- rhombohedral YZrN2 (#166): r2SCAN (remark: metallic, and in good metals electrons carry most of the heat) Wiedemann–Franz electronic thermal conductivity at room temperature 53 W/mK, ratio of bulk modulus to shear modulus 1.38, longitudinal elastic wave velocity (v_l) 8.04 km s⁻¹, shear wave velocity 4.88 km s⁻¹, average sound speed v_avg 5.39 km s⁻¹, Debye characteristic temperature 680 K, κ_min 1.8 W/mK
- TiGa2Al (I-4m2): r2SCAN (remark: metallic, and in good metals electrons carry most of the heat) Wiedemann–Franz electronic thermal conductivity at room temperature 67 W/mK, ratio of bulk modulus to shear modulus 1.29, longitudinal elastic wave velocity (v_l) 6.38 km s⁻¹, shear wave velocity 3.94 km s⁻¹, average sound speed v_avg 4.35 km s⁻¹, Debye characteristic temperature 520 K, κ_min 1.3 W/mK